Calculated properties

CaAl2O4 (monocalcium aluminate) (P21/m) by r²SCAN with spin-orbit coupling, ΔSCF => ΔE_Stokes(Bi³⁺) 0.77 eV
LaGaTeO6 (P-31c), ion: Bi3+ by r²SCAN with spin-orbit coupling, ΔSCF => ΔE_Stokes(Bi³⁺) 0.09 eV